According to r2SCAN+rVV10, the reaction O-V(NMe2)3* → O-V(NMe2)(NMeCH2)* + HNMe2 (hydrogen transfer between ligands; following O-H* + V(NMe2)4 → O-V(NMe2)3* + HNMe2; the grafted V is bonded to one O of the surface) on α-cristobalite SiO₂(101) with 4.9 single Si-OH groups per nm² (1.63 nm² cell) (remark: not checked against measurements; the reference surface isn't in its lowest form) has an activation barrier from the start of the path of 1.66 eV, a reverse activation energy from the adsorbed products of 0.93 eV and an overall energy barrier including desorption (largest rise from any state to a later one) of 1.69 eV.